Computed values

(10-10) K2AgVCl6 surface (P-3m1, #164), thickness t = 17.8 Å by r²SCAN -> ionization energy 5.3 eV
RhSbSe4 (C2/m, #12), 2D sheet, number of layers: 3 by HSE06+D3 -> ionization energy 6.0 eV
(11-20) SrHOI surface (P6_3mc, #186), thickness t = 8.4 Å by r²SCAN -> ionization energy 6.0 eV
(101) Cs2TeI4 surface (I4/mmm, #139), thickness t = 12.9 Å by HISS -> ionization energy 5.9 eV
(110) CsZnInP2 surface (C2/m, #12), thickness t = 11.9 Å by r²SCAN -> ionization energy 3.2 eV
(001) HfO2 surface (Pbcn, #60), thickness t = 10.4 Å by HSEsol+SOC -> ionization energy 7.6 eV
InAl3P3As (Cm), (010) surface, 4.0 Å film by GGA-PBEsol -> ionization energy 5.8 eV
SrTa2O6 (P-31m), (11-20) surface, 10.6 Å film by r2SCAN+D3(BJ)-ATM -> ionization energy 8.0 eV
(100) KMnF3 surface (P2_1/m, #11), thickness t = 8.8 Å by HSEsol (remark: not the ground state) -> ionization energy 5.6 eV
CaThBr6 (Pmma), sheet, 2 layers by rVV10 (remark: doubtful: the cell may not be fully relaxed) -> ionization energy 6.6 eV
(001) RbAgS3 surface (C2/c, #15), thickness t = 10.5 Å by r²SCAN -> ionization energy 4.8 eV
InTe (I4/mcm), (101) surface, 8.1 Å film by MS2 -> ionization energy 4.3 eV
(001) Na2Cu2ZrS4 surface (C2/m, #12), thickness t = 19.5 Å by r²SCAN -> ionization energy 2.7 eV
(11-20) Cd3HgS2Se2 surface (R3m, #160), thickness t = 10.5 Å by r²SCAN -> ionization energy 6.0 eV
TiCl2 (C2/m, #12), 2D sheet, number of layers: 2 by HSEsol -> ionization energy 5.2 eV
(10-11) SrO surface (P6_3/mmc, #194), thickness t = 11.9 Å by rMS-RPBEl -> ionization energy 4.2 eV
ZrP2O6F2, neutral O vacancy in a sheet, 33-atom cell by GGA-PBEsol (remark: doubtful) -> ionization energy 7.4 eV
(001) Sn4OF6 surface (P2_12_12_1, #19), thickness t = 8.0 Å by HISS+SOC -> ionization energy 6.8 eV
(11-20) CaAlSiH surface (P3m1, #156), thickness t = 4.1 Å by TASK -> ionization energy 3.9 eV
(100) Ca3Ag2F8 surface (P2/m, #10), thickness t = 20.0 Å by HSE06 (remark: doubtful: the cell may not be fully relaxed) -> ionization energy 6.8 eV
YInSe3 (R3m, #160), 2D sheet, 1 layer thick by mTASK (remark: doubtful) -> ionization energy 5.1 eV
InCrS3 (Cmc21), sheet, 2 layers by HSE06 -> ionization energy 6.7 eV
(10-10) CsRb3Au4 surface (R-3m, #166), thickness t = 8.3 Å by r²SCAN -> ionization energy 3.8 eV
Hf3S2SeTe3 (R3, #146), 2D sheet, number of layers: 4 by HSEsol -> ionization energy 5.0 eV